Calculations on orthorhombic Co3Cu2AgSn2 intermetallic [Pmm2] with PBE (remark: doubtful: it includes the strain energy of another functional's geometry) yield a formation energy referenced to the Pmm2 phases of Co3Cu3Sn2 and Co3Ag3Sn2 of 5.183 meV per atom.